Computed values

| Formula | Space group | Theory | Minimum Sc–P interatomic distance [angstrom] | Minimum Sc–Te interatomic distance [angstrom] |
|---|---|---|---|---|
| Sc2PTe | R3m | r2SCAN meta-GGA | 2.61 | 2.98 |